First-principles data

compound & case & functional & remark & result \\
\hline
rutile cell of 16 TiO2 formula units with 2 Ti replaced with Al and 1 O atom removed & lowest arrangement found, (110) film strained 50% of the way to the lattice of SnO2, space group Cm, the ideal rutile cell's axes a ≤ b, single domain at 0 K and fixed strain & r2SCAN+rVV10 with PBEsol's Born charges and ε∞ & this method missed its lab check; the rutile cell can't hold a distortion that may lower it; for one orientation of the dopants; the cell is polar, so this may be a frozen ferroelectric's response; undoped rutile TiO2 comes out much too soft & lowest principal static permittivity 44.0; middle principal static permittivity 126; highest principal static permittivity 185 \\
substitutional Hf at the Ir site 3.5 Å below the Si-terminated IrSi(011) surface & indices refer to a cell with b < a < c & BEEF-vdW on rescaled rev-vdW-DF2 geometries & the same calculation in rev-vdW-DF2 missed its lab check on pure metals; a whole plane shifted sideways, so it may depend on the slab's size & substitution energy (Hf taken from solid Hf, Ir returned to solid Ir) 0.25 eV \\